rigid-ion Morse (force field) gives SnSi3O8 (Cmmm) (+2.4% uniaxial strain along [100]) an energy relative to the unstrained cell of 5.327 meV/atom and a uniaxial stress, positive in tension of 7.531 GPa.
DFT-PBEsol gives rhombohedral CdZnSi₂O₆ (R3) (uniaxial ε_[11̄00] = +3%, ε⊥ = 0) a calculated smallest direct gap of 2.929 eV.
r2SCAN+D3(BJ) gives orthorhombic AlB₃N₃As (Pmm2) a lattice constant a of 2.830 Å, a lattice constant b of 6.635 Å, a lattice constant c of 5.078 Å, a density of 3.071 g/cm³ and a mean distance to the nearest neighbour of 1.554 Å.
PW91 gives α-BiFeO₃ (uniaxial strain ε = +1.6% along [0001]) (remark: not the ground state) a magnetic moment of 0.77 μB/atom. When BiFeO3 (perovskite) is measured, the saturation moment per atom is 0.01 μB (in a saturating field, 5 K, weak ferromagnetism of canted antiferromagnet, epitaxial film, SQUID magnetometry).
PET-OMat-S (machine-learned potential) predicts that tetragonal Ti₂Ag (I4/mmm) (remark: without LO-TO splitting) has a highest zone-center phonon of 282 cm-1.
PET-OMat-S (machine-learned potential) predicts that cubic NdRh₃C (Pm3̄m) ((001)-plane biaxial strain: +1.5%, cell clamped out of plane) has an energy relative to the unstrained cell of 8.198 meV/atom and a mean in-plane stress, positive in tension of 5.456 GPa.
DFT-PBEsol gives Fe2NiSi (F-43m) (at 10 GPa) a volume of 10.3 Å³/atom.
rev-vdW-DF2 gives trigonal VSn₂S₆ (P3̄m1) (at p = 2 GPa) a magnetic moment of 0.11 μB/atom.